First-principles data

formula  system  functional  remark  result
O vacancy in the interfacial region of orthorhombic Hf<sub>0.5</sub>Zr<sub>0.5</sub>O<sub>2</sub>(100) on amorphous SiO<sub>2</sub>  3.0 Å into the orthorhombic Hf0.5Zr0.5O2 from interface 1, total charge +1, reaction: H in the O vacancy → the vacancy + H on a nearby anion  HSE06 + transition-state theory with a kT/h prefactor  one path at one site in one model; not checked against measurements  common logarithm of the forward rate coefficient in s⁻¹, with zero-point correction, at 125 °C -25.1; common logarithm of the forward rate coefficient in s⁻¹, with zero-point correction, at 400 °C -9.3; log10 of the ZPE-corrected reverse rate constant in s⁻¹ at 125 °C -1.0; log10 of the ZPE-corrected reverse rate constant in s⁻¹ at 400 °C 4.9
an O vacancy near the interface of amorphous HfO2 on amorphous InGaZnO4  5.7 Å into the amorphous HfO2 from interface 1, total charge +2, reaction: H in the O vacancy + H on a nearby anion → the vacancy + H2  r2SCAN + transition-state theory with a kT/h prefactor  one path at one site in one model; the reactants have a lower arrangement; not checked against measurements  common logarithm of the forward rate coefficient in s⁻¹, with zero-point correction, at 125 °C 9.3; common logarithm of the forward rate coefficient in s⁻¹, with zero-point correction, at 400 °C 11.0
Si-centred dangling bond with C₃ back-bonds near the nitrogen-incorporated SiO<sub>2</sub>/4H-SiC polar-face interfaces  0.7 Å into the 4H-SiC from interface 1, the Si face, (0001), of 4H-SiC against nitrided SiO2, total charge 0, reaction: Si• + H2 → Si-H + H  LC-ωPBE + transition-state theory with a kT/h prefactor  one path at one site in one model; the same calculation in HSE06 missed its lab check  common logarithm of the forward rate coefficient in s⁻¹, with zero-point correction, at 125 °C 6.9; common logarithm of the forward rate coefficient in s⁻¹, with zero-point correction, at 400 °C 9.6
As dangling bond (back-bonded to two Ga) near the Al<sub>2</sub>O<sub>3</sub>/As-terminated GaAs(001) interface  0.7 Å into the GaAs from interface 1, the upper As-terminated (001) face of GaAs against Al2O3, total charge 0, reaction: among the atoms of As• + H2O, a step that breaks O-H and forms As-H and Al-O  r2SCAN+rVV10 + transition-state theory with a kT/h prefactor  one path at one site in one model; a more direct path may be much lower; the reactants have a lower arrangement; not checked against measurements  common logarithm of the forward rate coefficient in s⁻¹, with zero-point correction, at 125 °C 10.4; common logarithm of the forward rate coefficient in s⁻¹, with zero-point correction, at 400 °C 11.6
regular network In-O bond near the interface of a-In<sub>3</sub>GaZn<sub>2</sub>O<sub>8</sub> with an a-Al<sub>2</sub>O<sub>3</sub> overlayer  3.3 Å into the amorphous In3GaZn2O8 from interface 2, total charge 0, reaction: In-O + H2O → In-OH + H-O  HISS + transition-state theory with a kT/h prefactor  one path at one site in one model; an end point may not be fully relaxed; not checked against measurements  common logarithm of the forward rate coefficient in s⁻¹, with zero-point correction, at 125 °C 9.3; common logarithm of the forward rate coefficient in s⁻¹, with zero-point correction, at 400 °C 11.0; log10 of the ZPE-corrected reverse rate constant in s⁻¹ at 125 °C 3.0; log10 of the ZPE-corrected reverse rate constant in s⁻¹ at 400 °C 7.3
•Ge≡O3 defect near the GeO<sub>2</sub>/Ge(111) interface  5.9 Å into the amorphous GeO2 from interface 2, total charge 0, reaction: Ge• + H2 → Ge-H + H  LC-ωPBE + transition-state theory with a kT/h prefactor  one path at one site in one model; not checked against measurements  common logarithm of the forward rate coefficient in s⁻¹, with zero-point correction, at 125 °C 1.2; common logarithm of the forward rate coefficient in s⁻¹, with zero-point correction, at 400 °C 6.2; log10 of the ZPE-corrected reverse rate constant in s⁻¹ at 125 °C 10.9; log10 of the ZPE-corrected reverse rate constant in s⁻¹ at 400 °C 12.0
a Si dangling bond (backed by two Ge and one Si) near the interface of HfO2/SiO2 on Si0.75Ge0.25(001) strained to Si  0.6 Å into the Si0.75Ge0.25 from interface 4, the lower (001) face of Si0.75Ge0.25 against SiO2, total charge 0, reaction: Si• + NH3 → Si-NH2 + H  HISS + transition-state theory with a kT/h prefactor  one path at one site in one model; the bonds that change differ from those named; the released atom ends up bonded, not free; not checked against measurements  common logarithm of the forward rate coefficient in s⁻¹, with zero-point correction, at 125 °C -2.7; common logarithm of the forward rate coefficient in s⁻¹, with zero-point correction, at 400 °C 3.9; log10 of the ZPE-corrected reverse rate constant in s⁻¹ at 125 °C 6.5; log10 of the ZPE-corrected reverse rate constant in s⁻¹ at 400 °C 9.3
oxygen vacancy near the a-HfO<sub>2</sub>/a-Al<sub>2</sub>O<sub>3</sub> interface  0.1 Å into the amorphous Al2O3 from interface 1, total charge +2, reaction: H in the O vacancy + H on a nearby anion → the vacancy + H2  HSE06 + transition-state theory with a kT/h prefactor  one path at one site in one model; not checked against measurements  common logarithm of the forward rate coefficient in s⁻¹, with zero-point correction, at 125 °C 9.5; common logarithm of the forward rate coefficient in s⁻¹, with zero-point correction, at 400 °C 11.1; log10 of the ZPE-corrected reverse rate constant in s⁻¹ at 125 °C -3.0; log10 of the ZPE-corrected reverse rate constant in s⁻¹ at 400 °C 3.7
regular O atom near the a-Al<sub>2</sub>O<sub>3</sub>/a-InGaZn<sub>4</sub>O<sub>7</sub> interface  6.4 Å into the amorphous InGaZn4O7 from interface 1, total charge +1, reaction: O-H → H on another O, sought towards the channel's middle  HISS + transition-state theory with a kT/h prefactor  one path at one site in one model; not checked against measurements  common logarithm of the forward rate coefficient in s⁻¹, with zero-point correction, at 125 °C 6.9; common logarithm of the forward rate coefficient in s⁻¹, with zero-point correction, at 400 °C 9.6
near-interface Ga dangling bond backed by three N, SiO<sub>2</sub> on the polar faces of GaN  0.7 Å into the GaN from interface 1, the Ga face, (0001), of GaN against SiO2, total charge 0, reaction: Ga• + H2O → Ga-OH + H  LC-ωPBE + transition-state theory with a kT/h prefactor  one path at one site in one model; the released atom ends up bonded, not free; an end point may not be fully relaxed; may include a change elsewhere in the stack; not checked against measurements  common logarithm of the forward rate coefficient in s⁻¹, with zero-point correction, at 125 °C -7.1; common logarithm of the forward rate coefficient in s⁻¹, with zero-point correction, at 400 °C 1.3
V_O near the interface of m-HfO<sub>2</sub> (001) over amorphous SiO<sub>2</sub>  5.9 Å into the monoclinic HfO2 from interface 1, total charge 0, reaction: among the atoms of the O vacancy + H2, a step that breaks Hf-H, Hf-H and Hf-H and forms Hf-H and Hf-H  r2SCAN+rVV10 + transition-state theory with a kT/h prefactor  one path at one site in one model; a more direct path may be much lower; not checked against measurements  common logarithm of the forward rate coefficient in s⁻¹, with zero-point correction, at 125 °C 10.3; common logarithm of the forward rate coefficient in s⁻¹, with zero-point correction, at 400 °C 11.6
O_3≡Si• defect near the SiO<sub>2</sub>/Si(001) interface (model 2)  2.6 Å into the amorphous SiO2 from interface 1, total charge 0, reaction: Si-H + H2O → Si-OH + H2  r2SCAN + transition-state theory with a kT/h prefactor  one path at one site in one model; not checked against measurements  common logarithm of the forward rate coefficient in s⁻¹, with zero-point correction, at 125 °C -8.1; common logarithm of the forward rate coefficient in s⁻¹, with zero-point correction, at 400 °C 0.7
a regular Si-O bond near the interface of amorphous SiO2 on amorphous InGaZnO4  0.1 Å into the amorphous InGaZnO4 from interface 2, total charge 0, reaction: Si-O + HF → Si-F + H-O  RPBE + transition-state theory with a kT/h prefactor  one path at one site in one model; may include a change elsewhere in the stack; not checked against measurements  common logarithm of the forward rate coefficient in s⁻¹, with zero-point correction, at 125 °C -2.8; common logarithm of the forward rate coefficient in s⁻¹, with zero-point correction, at 400 °C 3.9; log10 of the ZPE-corrected reverse rate constant in s⁻¹ at 125 °C 0.2; log10 of the ZPE-corrected reverse rate constant in s⁻¹ at 400 °C 5.6
a Ge dangling bond (backed by two Si and one Ge) near the interface of SiO2 on relaxed Si0.75Ge0.25(001)  0.9 Å into the Si0.75Ge0.25 from interface 1, total charge +1, reaction: Ge-H + H in a bond of the channel → bare Ge + H2  r2SCAN + transition-state theory with a kT/h prefactor  one path at one site in one model; the same calculation in HSE06 missed its lab check  common logarithm of the forward rate coefficient in s⁻¹, with zero-point correction, at 125 °C 2.1; common logarithm of the forward rate coefficient in s⁻¹, with zero-point correction, at 400 °C 6.7; log10 of the ZPE-corrected reverse rate constant in s⁻¹ at 125 °C 10.9; log10 of the ZPE-corrected reverse rate constant in s⁻¹ at 400 °C 12.0
near-interface Si dangling bond backed by three N, Si<sub>3</sub>N<sub>4</sub> on the polar faces of GaN  5.1 Å into the amorphous Si3N4 from interface 2, the N face, (000-1), of GaN against Si3N4, total charge 0, reaction: Si• + H2 → Si-H + H  HSE06 + transition-state theory with a kT/h prefactor  one path at one site in one model; not checked against measurements  common logarithm of the forward rate coefficient in s⁻¹, with zero-point correction, at 125 °C 8.9; common logarithm of the forward rate coefficient in s⁻¹, with zero-point correction, at 400 °C 10.8
O vacancy near the interface of a HfO<sub>2</sub> and SiO<sub>2</sub> bilayer on Si(110), HfO<sub>2</sub> outermost  1.2 Å into the amorphous SiO2 from interface 1, the upper (110) face of Si against SiO2, total charge 0, reaction: Si-Si + H2 → Si-H + H-Si  RPBE + transition-state theory with a kT/h prefactor  one path at one site in one model; not checked against measurements  common logarithm of the forward rate coefficient in s⁻¹, with zero-point correction, at 125 °C -3.3; common logarithm of the forward rate coefficient in s⁻¹, with zero-point correction, at 400 °C 3.6; log10 of the ZPE-corrected reverse rate constant in s⁻¹ at 125 °C -14.3; log10 of the ZPE-corrected reverse rate constant in s⁻¹ at 400 °C -2.9